Au4InGa2 [R-3m] by r2SCAN => ΔE<sub>f</sub> -0.14 eV atom⁻¹
intermetallic Au<sub>3</sub>Sn<sub>2</sub>Bi<sub>2</sub> [No. 12] by r²SCAN+rVV10 => elastic shear modulus 21.4 GPa, elastic modulus 58.2 GPa, Poisson's ratio 0.36, density 11.6 g cm⁻³, bulk modulus B 69.2 GPa, A^U 0.81